compound  space group  theory  remark  result
Ag6Sb5Sr3  Pmmn, orthorhombic  r2SCAN+rVV10  -  mean atoms-in-molecules (AIM) basin volume for Sr 19.9 Å^3; mean atoms-in-molecules (AIM) basin volume for Ag 22.3 Å^3; mean atoms-in-molecules (AIM) basin volume for Sb 31.7 Å^3
La6ScY5  Immm, orthorhombic  r2SCAN  metallic, and in good metals electrons carry most of the heat  K/G 1.62; speed of sound (longitudinal) 3.32 km/s; sound velocity v_T (shear mode) 1.94 km/s; mean sound velocity v_m 2.15 km/s; Debye temperature θ_D 196 K; minimum lattice thermal conductivity κ_min 0.38 W/(m K)
CoFe2Zn  P4/mmm, tetragonal  r2SCAN  -  average partial charge on iron by Bader partitioning 0.14 e; average partial charge on cobalt by Bader partitioning -0.19 e; average partial charge on zinc by Bader partitioning -0.09 e
La2Ir  Pnma  r2SCAN  -  imaginary part of the dielectric constant due to interband transitions at 0.5 eV 59; imaginary part of the dielectric constant due to interband transitions at 0.75 eV 41; imaginary part of the dielectric constant due to interband transitions at 1 eV 29; imaginary part of the dielectric constant due to interband transitions at 1.25 eV 24; imaginary part of the dielectric constant due to interband transitions at 1.5 eV 19; imaginary part of the dielectric constant due to interband transitions at 2 eV 14